DFT results

According to harmonic transition-state theory on r2SCAN+rVV10//rev-vdW-DF2, (CH3)2NNH2(ads) → CH3N(CH2)NH2(ads) + H(ads) on Ru(0001) at a PF3 precoverage of 2.9 nm⁻² (simulation cell of 1.02 nm² in the surface plane) (remark: the same calculation in rev-vdW-DF2 missed its lab check on clean surfaces' barriers; may be too fast, as any rise to the separated fragments isn't counted) has a log10 k_fwd (s⁻¹) at 200 °C of 6.4, a log10 k_fwd (s⁻¹) at 300 °C of 7.5 and a log10 k_fwd (s⁻¹) at 400 °C of 8.3.
According to harmonic transition-state theory on rev-vdW-DF2, the surface step NH3* + Cl* → NH2* + HCl* on an Rh(211) slab carrying 5.6 preadsorbed Cl atoms per nm² (simulation cell of 1.07 nm² in the surface plane) (remark: this method missed its lab check on clean surfaces' barriers; the layer rearranges into a higher form than its reference, and a lower one may exist) has a log10(kf/s⁻¹) at 200 °C, per site at unit coverages of -3.1, a log10(kf/s⁻¹) at 300 °C, per site at unit coverages of -0.3, a log10(kf/s⁻¹) at 400 °C, per site at unit coverages of 1.6 and a log10 of the reverse reaction rate per site in s⁻¹ at unit coverages and 300 °C of 9.0.
According to harmonic transition-state theory on optB88-vdW//rev-vdW-DF2, the elementary step (CH3)3CNH2* → CH3C(CH2)(CH3)NH2* + H* on the Ir(111) surface precovered by 2.5 Me-amd nm⁻² (1.61 nm² cell, Me-amd: N,N'-dimethylacetamidinate) (remark: the same calculation in rev-vdW-DF2 missed its lab check on clean surfaces' barriers; may be too fast, as any rise to the separated fragments isn't counted) has a log10 k_fwd (s⁻¹) at 200 °C of 4.2, a log10 k_fwd (s⁻¹) at 300 °C of 5.6 and a log10 k_fwd (s⁻¹) at 400 °C of 6.7.